## bare RuAl(110), surface Ru atom (bonded to 6 Al and 4 Ru, and to F of the adsorbate; level with the adsorbate-free surface's top heavy atom; one of 2 alike) beside reacted F2 (split into 2 × F (on Al and Ru)), coverage 1.00 per nm²
PBEsol ΔSCF on r2SCAN+rVV10 geometries results
remark: its lab check passed, but had no case like this; other products may be lower
Ru 3d5/2 CLS relative to the substrate component: -0.11 eV

## bare Ir(111) slab, Ru atom (bonded to 6 C, and to 3 Ir of the surface) of intact adsorbed RuCp2, adsorbed at an areal density of 0.98/nm²
r2SCAN ΔSCF on r2SCAN+rVV10 geometries results
remark: not checked against measurements; partly dissociated, with a bond stretched by over 18%; at best metastable, as a reacted form is lower; less sure for a transition metal in a compound
core-level Ru 3d5/2 binding-energy shift (relative to Ru bonded to 10 C in gaseous RuCp2, after adding the adsorbate-free surface's work function): -0.43 eV
initial-state part of the Ru 3d5/2 shift (relative to Ru bonded to 10 C in gaseous RuCp2, after adding the adsorbate-free surface's work function): 2.52 eV
final-state (screening) part of the Ru 3d5/2 shift (relative to Ru bonded to 10 C in gaseous RuCp2, after adding the adsorbate-free surface's work function): -2.95 eV

## Mo(110) slab with a p(2×1) array of O adatoms in threefold-coordinated hollows (½ monolayer), Ru atom (bonded to 4 O) of intact adsorbed RuO4, adsorbed at an areal density of 0.89/nm²
r2SCAN ΔSCF on r2SCAN+rVV10 geometries results
remark: not checked against measurements; partly dissociated, with a bond stretched by over 18%; at best metastable, as a reacted form is lower; a bond of the surface opens; less sure for a transition metal in a compound
Ru 3d5/2 binding energy shift relative to Ru bonded to 4 O in gas-phase RuO4, with the work function of the adsorbate-free surface added: -9.20 eV
ruthenium 3d5/2 chemical shift (initial-state part, relative to ruthenium bonded to 4 O in RuO4 vapour, after adding the work function of the surface without adsorbates): -5.02 eV
final-state (FS) term of the Ru 3d5/2 CLS (ref. Ru bound to 4 O in RuO4 gas, adsorbate-free surface WF added): -4.18 eV